According to r2SCAN on HSE06 geometries, the Ga$_\text{P}$ defect in zinc-blende gallium(III) phosphide (space group F-43m, #216) (q = -1, S = 1/2, approximate Cs symmetry) has an integrated spin density summed over all Ga sites of 0.64 electrons and an integrated spin density summed over all P sites of 0.36 electrons.
At the PBEsol on HSE06 geometries level, the Os$_\text{Ga}$ defect in wurtzite gallium(III) nitride (charge state +3, S = 1, approximately C_3v symmetry) shows an integrated spin density summed over all Ga sites of 0.21 electrons, an integrated spin density summed over all N sites of 0.81 electrons and an integrated spin density summed over all Os sites of 0.97 electrons.